Calculated properties

compound; symmetry; system; theory; remark; result
RuIr2; I4/mmm; on the lattice of RuPt2; PBEsol; -; "basal-plane ρe-ph at 300 K 7.668 uOhm cm; ρc (phonon-limited, 300 K) 10.02 uOhm cm; λep 0.503; 300 K electron mean free path 6.255 nm"
SiBr2Cl; C2/m; at 1 GPa; rVV10; -; V/N 29 Å^3/atom
W2CuCS2; P3m1; -; HSE12s; -; density of states within about 0.2 eV of the Fermi energy 0.403 states/eV per atom
GeTe2; P3121; -; HSE06; -; computed lowest direct bandgap 1.060 eV
CsNO3; R32; -; MS-B86bl; doubtful; hole eff. mass (directional harmonic avg.) 8.910 m₀
HfNb2Mo3; Amm2; on the lattice of TiNb2Mo3; MS1; -; density of states within about 0.2 eV of the Fermi energy 0.851 states/eV per atom
Ti3RuZnCd; I4/mmm; -; r²SCAN-L; doubtful: it includes the strain energy of another functional's geometry; mixing energy relative to Ti3RuZn2 and Ti3RuCd2 in the P4/mmm structure 60.36 meV atom⁻¹
Heusler TiCu2Al; -; -; LDA; -; lowest zone-centre optic mode frequency (negative when imaginary) 146.3 cm⁻¹
Bi2O2Te; I4/mmm; +1.6% biaxial strain in the (001) plane, other dimensions held; HSE06; -; computed band gap 0.2 eV
Sc2PO; R-3m; -; LDA; -; "density of states within about 0.2 eV of the Fermi energy 0.360 states/eV per atom; average electron speed at the Fermi level 5.388 10⁵ m/s; direction-averaged Drude plasma frequency 4.825 eV; ħω_p,ab 4.575 eV; Drude ħω_p (c-axis component) 5.290 eV; ρ0λ averaged over transport directions 12.80 10⁻¹⁶ Ω m²"
ReIr3; P63/mmc; -; r2SCAN; -; lowest zone-centre optic mode frequency (negative when imaginary) 88.67 cm⁻¹
Ga2GeTe4; C2/m; -; MACE-MPA-0 (machine-learned potential); -; bulk modulus B0 25 GPa
Zn2Cd2SeTe3; C2; -; Stillinger-Weber (force field); -; V/N 29 Å^3/atom
MgCdZnO3; P21/m; -; PET-OMAD-S (machine-learned potential); without LO-TO splitting; highest optical phonon frequency at Γ 522 cm⁻¹
Si5C; P-6m2; -3% uniaxial strain along [1-100]; PBEsol; -; V/N 16 Å^3/atom
MoRh3Zn2; P4/mmm; -; PBEsol; -; "C33 257.9 GPa; C44 144.1 GPa; direction-averaged Drude plasma frequency 5.902 eV; ħω_p,ab 6.432 eV; Drude ħω_p (c-axis component) 4.665 eV; ρ0λ averaged over transport directions 8.168 10⁻¹⁶ Ω m²"